Simulation summary

Task: estimate the GFN1-xTB (tight binding) result for wurtzite SiGe.
Answer: modulus of rigidity (Hill average) 38.12 GPa, modulus of elasticity (Hill average) 97.92 GPa, ΔE (vs. Pmma phase) 31.35 meV per atom, Poisson's ratio (Voigt–Reuss–Hill average) 0.284 and empirical Vickers hardness estimate 5.757 GPa

Q: What does revPBE+D3(BJ) give for trigonal AgSbOTe (space group P3m1)?
A: The computed band gap Eg is 0.00 eV.

Q: What does PET-MAD-S 1.6 (machine-learned potential) give for monoclinic Ga3P2N (space group Cc) (uniaxial strain ∥ [100]: +1%)?
A: The strain energy per atom is 0.966 meV per atom and the uniaxial stress (tension positive) is 1.768 GPa.

Task: estimate the rev-vdW-DF2 result for trigonal Hf2Sn2PtS10 (space group P3m1) (cell parameters taken from Hf2Sn2PtSe10).
Answer: computed band gap Eg 0.57 eV

Q: What does DFT (PBE) give for cubic Pb2NbZrO6 (space group Fm-3m)?
A: The E_form is -2.17 eV/atom.

Task: estimate the WC result for tetragonal CsKWF6 (space group P4_2/mmc).
Answer: average volume per atom 18.9 Å3/atom

Task: estimate the DFT (PBEsol) result for trigonal BaTlSiH (space group P3m1).
Answer: computed band gap Eg 0.18 eV

Task: estimate the DFT (PBEsol) result for AuCu3 (space group Pm-3m) (on the lattice of AuAg3).
Answer: bulk modulus B0 25 GPa
Experiment gives unstrained AuCu3 (phase not stated) a bulk modulus of 151.8 GPa (300 K, cubic, from single-crystal elastic constants).

Task: estimate the DFT (PBE) result for monoclinic Cu2Ga2SSe3 (space group C2).
Answer: unit-cell parameter a 12.44 Å, cell parameter along the b axis 5.620 Å, lattice parameter c 5.604 Å, crystal density 5.071 g cm⁻³, nearest-neighbor distance averaged over all atoms 2.369 Å and cell angle beta (conventional cell) 116.5 degrees

Task: estimate the DFT-LDA result for Ga3B3N5As (space group P3m1) (at 2 GPa).
Answer: density of states within about 0.4 eV of the Fermi energy 0.120 states/eV per atom

Task: estimate the PBE+D3(BJ) result for TaMoS2Se2 (space group P-6m2) (-2% biaxial strain in the (0001) plane).
Answer: average volume per atom 18.6 Å3/atom

Q: What does mBJ give for monoclinic HfPbGeSiO8 (space group P2)?
A: The computed band gap Eg is 2.71 eV.